{"formula": "monoclinic Fe2VO3(PO4)", "sg": "Cm, #8", "xc": "r2SCAN+U shifted to the HSE06 gap", "refractive index extrapolated to infinite wavelength": 2.09, "optical dielectric constant": 4.36, "index of refraction at 589 nm": 2.32, "optical birefringence (λ → ∞)": 0.167, "Δn(589 nm)": 0.321, "direct absorption onset at α = 1 μm⁻¹ [eV]": 2.02}